[PBE0-D3(BJ)/SMD//B3LYP-D4] aqueous cleavage of the Ge-Si bond of GeH-Si at a corner of a ten-atom cage cut from silicon and capped with H, as on a (111) face, with Si elsewhere (a cluster model of SiGe) by OH⁻, 3 additional explicit water molecules, 1 M etchant, direct pathway without adduct formation (remark: this method missed its lab check; ωB97M-V's barriers for Ge and SiGe are far above those from measured etch rates): Gibbs energy of activation at 25 °C taken as the largest increase from the reactants or any preceding minimum = 130.9 kJ mol⁻¹, log10 k (Eyring, per bond, k in s⁻¹, 25 °C, 1 M etchant) = -10.1
[ωB97M-V/C-PCM//B3LYP-D4] the aqueous cleavage of the Si-N bond of Si(NH2)3-NHCH3 (a cluster model of SiCN) by water (helped by H3PO4), 3 further explicit waters, etchant at 1 mol/L, a second alternative to the lowest path found, associative path (remark: this method missed its lab check; ωB97M-V's Si-N barriers are far below those from measured etch rates): Gibbs energy of activation at 25 °C taken as the largest increase from the reactants or any preceding minimum = 53.2 kJ mol⁻¹
[r²SCAN-D4/SMD//B3LYP-D4] aqueous cleavage of the Si-N bond of Si(OPO(OH)2)(OH)2-NHSiH3 (a cluster model of nitride in phosphoric acid) by OH⁻, 3 extra explicit H2O, [etchant] = 1 M, associative alternative to the lowest pathway found (remark: this method missed its lab check; ωB97M-V's Si-N barriers are far below those from measured etch rates): Gibbs energy of activation at 25 °C taken as the largest increase from the reactants or any preceding minimum = 60.2 kJ mol⁻¹
[ωB97M-V/C-PCM//B3LYP-D4] aqueous Si-C hydrolysis of low-k OSG (cluster model Si(OSiH3)2(OH)-CH3), direct mechanism in pure water, no adduct, 3 extra explicit H2O, alternative to the lowest-energy path found (remark: this method missed its lab check): Gibbs energy of activation at 25 °C taken as the largest increase from the reactants or any preceding minimum = 216.0 kJ mol⁻¹
[r²SCAN-D4/SMD//B3LYP-D4] Ge–Ge oxidation in GeH(GeH3)2–GeH3 (Ge cluster model) by HO2⁻(aq), microsolvated by 3 additional waters, 1 mol/L etchant, concerted oxidation (remark: this method missed its lab check; ωB97M-V's barriers for Ge and SiGe are far above those from measured etch rates): Gibbs energy of activation at 25 °C taken as the largest increase from the reactants or any preceding minimum = 81.2 kJ mol⁻¹, log10 k (Eyring, per bond, k in s⁻¹, 25 °C, 1 M etchant) = -1.4
[ωB97M-V/C-PCM//B3LYP-D4] Ge-Si oxidation reaction of GeH2(OH)-SiH3 (a molecular model of SiGe) with aqueous peroxyacetic acid, explicit solvation by 3 extra waters, 1 molar etchant, oxidation in more than one elementary step (remark: this method missed its lab check; ωB97M-V's barriers for Ge and SiGe are far above those from measured etch rates): Gibbs energy of activation at 25 °C taken as the largest increase from the reactants or any preceding minimum = 81.4 kJ mol⁻¹, log10 k (Eyring, per bond, k in s⁻¹, 25 °C, 1 M etchant) = -1.5
[ωB97M-V/SMD//B3LYP-D4] aqueous cleavage of the Si-Cl bond of Si(OSiH3)2(OH)-Cl (a cluster model of SiO2 with leftover Cl) by F⁻, 1 M etchant, 3 more waters treated explicitly, direct channel with no intermediate adduct, distinct from the lowest-lying path found (remark: this method missed its lab check): Gibbs energy of activation at 25 °C taken as the largest increase from the reactants or any preceding minimum = 37.2 kJ mol⁻¹
[PBE0-D3(BJ)/SMD//B3LYP-D4] the aqueous cleavage of the Si-C bond of Si(CH2SiH3)(OH)2-CH2SiH3 (a cluster model of SiC or SiCO) by water (helped by H2PO4⁻), 3 further explicit waters, etchant at 1 mol/L, an alternative to the lowest path found, direct path with no adduct (remark: this method missed its lab check): Gibbs energy of activation at 25 °C taken as the largest increase from the reactants or any preceding minimum = 151.7 kJ mol⁻¹